Calculated properties

GGA-PBE gives hexagonal SnPdEr (space group No. 189) a density ρ of 10.04 g/cm3 and a N(EF) of 0.41 per eV per atom.
HSE predicts that Cs4PtCN2 (space group Cm) has a calculated minimum direct energy gap of 2.76 eV.
r²SCAN predicts that Zr3Os5Be (space group P-62m) has a net magnetic moment μ of 0.00 μB per atom.
r²SCAN gives LiCrS (space group F-43m) a density ρ of 3.15 g/cm3, an energy relative to the most stable decomposition products of 316 meV/atom and an atomisation energy per atom of 3.44 eV atom⁻¹.
r²SCAN predicts that tetragonal Ru₃YLaSi₃ (space group No. 129) has a net magnetic moment μ of 0.00 μB per atom.
PBEsol+DMFT at 600 K predicts that tetragonal Mn₂MgSr₂Sb₂O₂ (space group No. 139) (double counting: following, kelvin: 600) has a magnetic-ion share of the DOS at whichever edge of that gap has the smaller share of 30 %.
r2SCAN+U predicts that cubic RuFe₃Li₂O₈ (space group No. 212) has an enthalpy of formation of -1.70 eV atom⁻¹.
r²SCAN gives tetragonal Th₃O₄TeSe (space group No. 107) a shear modulus G of 54 GPa and a Young's modulus (Y) of 133 GPa.
PBEsol+DMFT at 600 K gives Tl2MnO4 (space group P-3m1) (double counting: following, kelvin: 600) a magnetic-ion share of the DOS at whichever edge of that gap has the smaller share of 48 %.
r²SCAN gives PtAu7In2 (space group Amm2) (no spin) a density ρ of 16.74 g/cm3, an atomisation energy per atom of 3.59 eV atom⁻¹ and a N(EF) of 0.287 per eV per atom.
r²SCAN gives tetragonal In₂Eu₃C₂ (space group No. 139) a volume per atom of 25.3 Å³/atom.
r²SCAN predicts that triclinic Cu₃K₈O₈ (space group No. 2) has a volume per atom of 16.5 Å³/atom.
r²SCAN gives trigonal Nb₂TlCTe₂ (space group No. 164) a density ρ of 8.41 g/cm3, an atomisation energy per atom of 5.01 eV atom⁻¹ and a N(EF) of 0.346 per eV per atom.
r2SCAN+U gives monoclinic MoFeCsBr₆ (space group No. 5) a net magnetic moment μ of 0.00 μB per atom.
r2SCAN+rVV10 gives trigonal Fe₄Cs₆O₇Se₂ (space group No. 164) a largest local moment of 3.42 μ_B, a μ0M of 0.00 T and a min(E_non-FM) − EFM of -485 meV per magnetic atom.
DFT-LDA gives monoclinic GaDy₃Ba₆O₁₂ (space group No. 13) (compare: mixture) (remark: 4f levels left out) a volume V calculated within the local density approximation (LDA) of 16.01 Å³/atom and an E_f (LDA) of -3.174 eV atom⁻¹.
HSE predicts that alpha-MnSe has a net magnetic moment μ of 0.00 μB per atom.
r²SCAN gives hexagonal Sn₂Zr₆Ge (space group No. 189) a volume per atom of 22.1 Å³/atom.
r²SCAN predicts that hexagonal Rh₆NaSi₃B (space group No. 187) has a bulk modulus B0 of 208 GPa.
r2SCAN+rVV10 gives orthorhombic Ag₃IBr₂ (space group No. 47) a net magnetic moment μ of 0.00 μB per atom.
r2SCAN+U predicts that triclinic TaMnO₄ (space group No. 2) has an enthalpy of formation of -2.71 eV atom⁻¹.
HSE predicts that RbLuO2 (space group R-3m) has an enthalpy of formation of -2.74 eV atom⁻¹.
HSE predicts that tetragonal Pb₂SiO₃Cl₂ (space group No. 87) has a calculated band gap Eg of 4.13 eV.
r2SCAN+rVV10 predicts that orthorhombic CoCs₄O₂Te (space group No. 71) has an enthalpy of formation of -1.16 eV atom⁻¹.